Calculated properties

## orthorhombic GaB3SbAs3 (Ima2)
PBE+D3(BJ) results
remark: doubtful: it includes the strain energy of another functional's geometry
configurational energy (R3m ordering taken as zero): 11.03 meV per atom